{"formula": "gas-phase reaction BH2N(C(CH3)(NCH(CH3)2))(CH(CH3)2) → CH3CH(CH3)NC(CH3)NC(CH3)CH3 + BH3", "xc": "ωB97M-V//PBE0-D3(BJ)", "remark": "this method missed its lab check on main-group barriers; the saddle lies below the separated products", "ΔH‡_298 (single step) [kJ/mol]": 124.5}
{"formula": "aqueous reaction of NH₃ with the Si model cluster SiH₃-SiH₃ that cleaves its Si–Si bond", "case": "3 additional explicit water molecules, 1 M etchant, direct pathway without adduct formation", "xc": "ωB97M-V/C-PCM//B3LYP-D4", "remark": "this method missed its lab check; no saddle was found, so a constrained structure stands in for it", "Gibbs energy at 25 °C of transition state 1 (Si–N formation with Si–Si scission) with respect to the infinitely separated reactants [kJ/mol]": 147.0}
{"formula": "Mo_4 cluster on α-cristobalite SiO₂(101) functionalized with Cl at 4.9 per nm²", "case": "most stable flat-lying geometry", "xc": "r2SCAN+rVV10", "remark": "the flat form may be barely stable, or a saddle", "minimum Mo–Mo distance within the cluster [Å]": 2.06, "distance to the nearest surface Cl atom [Å]": 2.78, "cluster charge by Bader (QTAIM) partitioning [e]": 0.14, "total Hirshfeld spin moment of the cluster [μ_B]": 0.0, "adhesion energy of the cluster to the support, without cluster relaxation energy (positive = attractive) [eV]": 0.77}
{"formula": "one Sr atom on free-standing monolayer 1H-MoS2 with a vacancy of one Mo and all its six S neighbours", "xc": "HSE06+rVV10 on r2SCAN+rVV10 geometries", "remark": "not checked against measurements; the empty opening is metastable; leaving the opening costs more", "out-of-plane migration barrier through the layer from the landing site [eV]": 1.09}
{"formula": "Si(100)-(2×1), with one Cl on each dimer atom", "case": "reaction SiH4 → SiH3* + H* (opening one of the surface's Si-Si bonds), 1.18 nm² cell, gas at 10 Pa", "xc": "transition-state theory on ωB97M-V//r2SCAN+rVV10", "remark": "r2SCAN+rVV10 missed its lab check on sticking probabilities; with estimated vibrations", "log10 of the first-order rate constant for reaction of the adsorbed species, in s⁻¹, at 250 °C": -13.9}
{"formula": "SiF₃(ads) → SiF₂(ads) + F(ads) on the Mo(321) surface", "xc": "r2SCAN+rVV10//rev-vdW-DF2", "remark": "not checked against measurements", "ΔE_r (each adsorbed species calculated separately) [eV]": -0.70}
{"formula": "zinc-blende GaP", "sg": "F-43m", "case": "interstitial H, charge +1, no free-carrier scattering, 1e20 defects/cm³", "xc": "PBEsol (partly with r2SCAN force constants) + T-matrix and Boltzmann transport", "remark": "the same calculation in r2SCAN missed its lab check on dopants that give free carriers; the defect's scattering is probably a little low; rough, as an atom is too loosely held to be harmonic", "relative reduction in κ_ph (300 K) [%]": 70, "extra thermal resistivity at T = 300 K [m K/kW]": 24}
{"formula": "the gas-phase reaction GeH2(NH2Me) → GeH2 + MeNH2", "xc": "ωB97M-V//PBE0-D3(BJ)", "remark": "not checked against measurements", "bond-breaking enthalpy at 298 K [kJ/mol]": 106.3, "ΔG (298 K, 1 bar) [kJ/mol]": 64, "ΔG (500 K, 1 bar) [kJ/mol]": 35, "ΔG (700 K, 1 bar) [kJ/mol]": 7}
{"formula": "the (111)[1-10] symmetric tilt grain boundary in θ-CuAl2", "xc": "RPBE", "remark": "not checked against measurements; a lower structure may exist; sensitive to the k-points", "grain boundary energy per unit area [J/m2]": 0.387}
{"formula": "amorphous In-Ga oxide (In:Ga = 1:5)", "case": "Ga atom (with a share of the trapped electrons; neighbours O at 1.84, 1.89 and 2.03 Å; nearest metal Ga at 2.57 Å; 1.54 Å from the defect) at an O vacancy (charge 0; the missing O was bonded to 3 Ga; nearest metals Ga at 1.4 Å, Ga at 1.5 Å, Ga at 2.3 Å, Ga at 2.7 Å and Ga at 3.4 Å)", "xc": "HSE06 ΔSCF on r2SCAN geometries", "remark": "not checked against measurements; a learned potential made the glass; includes a lasting rearrangement of the glass", "E_B(Ga 2p) − ⟨E_B(Ga 2p, defect-free film)⟩ [eV]": -0.15}
{"formula": "breaking of the Si–O bond in the SiO₂ model compound SiF₃-OSiH₃ by the HO₂⁻ ion (its O–O bond remaining unbroken) under aqueous conditions", "case": "1 M etchant, 3 more waters treated explicitly, associative channel", "xc": "r2SCAN-D4/SMD//B3LYP-D4", "remark": "this method missed its lab check", "ΔG‡ at 25 °C (maximum rise in G from the reactants or any prior on- or off-path minimum) [kJ/mol]": 47.0, "log10 of the per-bond transition state theory rate in s⁻¹ at 25 °C in 1 M etchant": 4.6}
{"formula": "hydroxylated MgO(111) surface with 13.1 bridging OH groups per nm²", "case": "surface Mg atom (bonded to 5 O, and to F of the adsorbate; 1.1 Å below the adsorbate-free surface's top heavy atom; one of 3 alike) beside reacted HF (split into F (on Mg) and H2O (with OH from the slab, with no bond to the surface)), θ = 1.09 nm⁻²", "xc": "r2SCAN ΔSCF on r2SCAN+rVV10 geometries", "remark": "its lab check passed, but had no case like this; other products may be lower", "E_B(Mg 2p3/2) − E_B(substrate Mg 2p3/2) [eV]": 0.30, "Mg 2p3/2 initial-state shift vs. the substrate line [eV]": 0.07, "final-state (screening) contribution to the Mg 2p3/2 binding energy shift from the substrate line [eV]": 0.23}
{"formula": "an interstitial O2 molecule in amorphous In-Ga-Zn oxide (In:Ga:Zn = 2:1:3)", "case": "at a site beside a void where it rests at charge 0 as a triplet O2 molecule, with O bonded to Zn at 2.29 Å, and O bonded to In at 2.55 Å", "xc": "HSE06 (relaxed in HSE06)", "remark": "a learned potential made the glass; not checked against measurements, and a related check on crystals missed; one site in one model; includes a lasting rearrangement of the glass", "effective correlation energy U [eV]": 0.03}
{"formula": "gaseous WF4", "case": "at 10 Pa with 100 Pa N₂ as the bath gas", "xc": "unimolecular rate theory on CCSD(T)//PBE0-D3(BJ)", "remark": "the same calculation in ωB97M-V missed its lab check on main-group rates; the fastest channel needs a change of spin, so may be far slower", "log k upper limit (base 10, k in s⁻¹) for total one-step unimolecular decomposition at 100 °C": -55.8, "log k upper limit (base 10, k in s⁻¹) for total one-step unimolecular decomposition at 200 °C": -40.5, "log k upper limit (base 10, k in s⁻¹) for total one-step unimolecular decomposition at 300 °C": -30.7, "log k upper limit (base 10, k in s⁻¹) for total one-step unimolecular decomposition at 400 °C": -23.9}
{"formula": "bare C54-TiSi2(001) versus amorphous SiO2 with 4.1 OH per nm²", "case": "initial uptake of tricarbonyl(trimethylenemethane)ruthenium after the inhibitor butanethiol (100 Pa; a full layer wherever it stays), precursor at 10 Pa", "xc": "transition-state theory on r2SCAN+rVV10 (no better than guessing on published processes)", "remark": "this method missed its lab check on sticking probabilities; first steps on ideal surfaces, not a film's selectivity; one patch of a glass that a learned potential made; the reference surface relaxed to a lower form; the slab has a lower form; this approach missed its lab check on selectivity; uptake on TiSi2(001) is rough", "log10(rate on TiSi₂(001) / rate on SiO₂) at 150 °C": -38.9}
{"formula": "anatase phase of TiO₂", "case": "(001)-oriented film, in-plane lattice constants fixed to those of LaNiO₃, space group I41/amd", "xc": "DFT (PBEsol)", "remark": "not checked against measurements", "elastic strain energy relative to the stress-free state [meV per formula unit]": 2.8, "mean in-plane stress σ_∥ (tension positive) [GPa]": 1.9, "biaxial strain (positive = tensile) [%]": 0.68}
{"formula": "SiH2Cl2 adsorbed on bare NiSi(010), in the setting Pnma, whose b is the shortest axis", "case": "coverage 0.89 per nm², intact", "xc": "r2SCAN+rVV10", "remark": "the thin slab distorts; the surface is metastable, as it has a lower form; at best metastable, as a reacted form is lower in r2SCAN+rVV10", "shortest bond from adsorbed Si to substrate Si [Å]": 2.38, "minimum Cl-Ni distance between adsorbate Cl and surface Ni [Å]": 2.30, "largest Si-Cl bond length change upon adsorption [Å]": 0.294, "largest Si-H bond length change upon adsorption [Å]": 0.160}
{"formula": "the gas-phase ion-pair formation e⁻ + Ta(NtBu)F → Ta(NtBu)⁺ + F⁻ + e⁻", "xc": "PBE0-D3(BJ)//ωB97X-D3(BJ)", "remark": "not checked against measurements; a ground state's spin is unsure", "0 K thermochemical limit for the reaction [eV]": 9.64}
{"formula": "surface reaction SiH₃SiH₂_ads → SiH₃_ads + SiH₂_ads at the Co/Si-terminated (110) surface of CoSi₂", "xc": "rev-vdW-DF2", "remark": "not checked against measurements; a bond is so stretched that an adsorbate may be little more than its pieces", "ΔE_r (each adsorbed species calculated separately) [eV]": -0.05}
{"formula": "Zr-substituted rutile TiO₂ (1 Zr_Ti per 8-f.u. cell)", "case": "(101)-oriented film, in-plane lattice fixed to that of MoO₂, space group P1, axes as in undistorted rutile", "xc": "DFT-LDA", "remark": "not checked against measurements; for one orientation of the dopants; the cell is polar, so this may be a frozen ferroelectric's response; undoped rutile TiO2 comes out much too soft; includes local shifts around the defects", "ionic polarisation using formal charges [μC cm⁻²]": 6.8}
{"formula": "HfRhGe", "sg": "P-62m", "case": "r2SCAN structure", "xc": "LAK + Boltzmann transport with a constant mean free path", "remark": "the same calculation in r2SCAN missed its lab check", "low-field Hall coefficient R_0 for H ∥ a at T = 295 K [×10⁻¹⁰ m³/C]": 2.13, "ordinary Hall resistivity per unit field ρ_H/B at 295 K for weak B along c (negative for electron-like conduction) [×10⁻¹⁰ m³/C]": 8.29, "direction-averaged ordinary low-field Hall coefficient R_H at 295 K (negative for electrons) [×10⁻¹⁰ m³/C]": 4.18}
{"formula": "CaF2", "sg": "Fm-3m", "case": "Li on Ca's site, with the pure elements as reservoirs", "xc": "rev-vdW-DF2 with HSE06 band edges", "remark": "not checked against measurements", "midgap formation energy [eV]": 4.22, "equilibrium charge state for a mid-gap Fermi level [e]": -1}
{"formula": "(Li, Nb)-codoped GaN in the rocksalt structure (8.33% and 8.33% of cation sites, respectively)", "case": "fully relaxed, single Ga₄₀Li₄Nb₄N₄₈ SQS", "xc": "r2SCAN+rVV10", "mean atomic charge of Ga from Bader analysis [e]": 1.75, "mean atomic charge of Nb from Bader analysis [e]": 2.47, "mean atomic charge of Li from Bader analysis [e]": 0.89, "mean atomic charge of N from Bader analysis [e]": -1.73}
{"formula": "surface reaction CHOH_ads → COH_ads + H_ads on RhAl(110), Al/Rh termination", "xc": "harmonic transition-state theory on RPBE//rev-vdW-DF2", "log10 of the forward rate constant in s⁻¹ at 200 °C": 6.2, "log10 of the forward rate constant in s⁻¹ at 300 °C": 7.4, "log10 of the forward rate constant in s⁻¹ at 400 °C": 8.2, "log10 of the reverse rate constant in s⁻¹ at 300 °C, per site at unit coverages": 5.0}
{"formula": "an O vacancy in amorphous In-Ga-Zn oxide (In:Ga:Zn = 4:2:3)", "case": "mean over 4 sites with 1 In + 1 Ga + 1 Zn around the O site, Fermi level at the conduction band minimum, against ½O2", "xc": "HSE06 hybrid DFT", "remark": "a learned potential made the glass; not checked against measurements", "ΔE_f (charge +2) [eV]": 3.52}
{"formula": "palladium at the coincidence interface joining Cu(111) to bcc Ta(110)", "case": "solute coverage 1 atom per 0.78 nm², 14:10 coincidence cell, 10.2° rotation, Ta strained 3.1% and -2.7%", "xc": "r2SCAN meta-GGA", "remark": "not checked against measurements; an idealized interface, with no sites tried inside the Ta; the conductor would break within itself first", "free-surface segregation energy E_seg (substitutional site in bulk Cu → Ta fracture surface, negative if bound) [eV]": -0.77}
{"formula": "V_O with 2 added H near the a-Al₂O₃/a-InGaZn₄O₇ interface", "case": "1.9 Å from interface 1 on the amorphous Al₂O₃ side", "xc": "HSE06 hybrid DFT", "remark": "one site in one model; the passivant doesn't stay bonded at the defect; its depth differs with its charge", "total spin magnetic moment (q = +4) [μ_B]": 0.00}
{"formula": "the gas-phase dissociative electron attachment e⁻ + CuF(dmap) → CuF + dmap⁻", "case": "dmap: 1-dimethylamino-2-propoxo", "xc": "r2SCAN-D4//ωB97X-D3(BJ)", "remark": "not checked against measurements", "0 K thermochemical limit for the reaction [eV]": 2.02}
{"formula": "the reaction Ta(HCl)NCl* → TaNCl* + HCl* on N-terminated ε-TaN(10-11)", "xc": "RPBE//rev-vdW-DF2", "remark": "a reactant or product has no intact minimum", "activation energy from the adsorbed reactant [eV]": 0.15}
{"formula": "freestanding HfO₂ membrane with (011) faces and 8 cation layers, derived from the monoclinic P21/c polymorph", "case": "NH₃ adsorbed on both faces, 1 per 37 Å² on each", "xc": "r2SCAN+rVV10", "remark": "not checked against measurements", "average bond length in cation layer 1 from the surface (averaged over both surfaces) [Å]": 2.087, "average bond length in cation layer 2 from the surface (averaged over both surfaces) [Å]": 2.126, "average bond length in cation layer 3 from the surface (averaged over both surfaces) [Å]": 2.122, "average bond length in cation layer 4 from the surface (averaged over both surfaces) [Å]": 2.123}
{"formula": "native copper oxide modeled as Cu₂O(100) with 5.6 bridging OH nm⁻²", "case": "MoCl5 adsorbed on a full inhibitor layer of aniline (bound by aniline + OH* → C6H6N* + H2O; 4.2 per nm²), surface cell area 1.43 nm²", "xc": "HSE06-D3(BJ)//r2SCAN+rVV10", "remark": "not checked against measurements; its electronic state is in doubt; the adsorbed precursor is ionized, so this holds only at about one per cell", "molecular adsorption energy, E(surface + molecule) − E(surface) − E(molecule) [eV]": -0.80}
{"formula": "dissociation of adsorbed SiBr₂Cl into adsorbed SiBr₂ and Cl on Si/Ti-terminated C54 TiSi₂(131) (a < b < c setting)", "xc": "RPBE//rev-vdW-DF2", "remark": "a reactant or product has no intact minimum; further bonds break past the saddle", "activation energy from the adsorbed reactant [eV]": 0.10}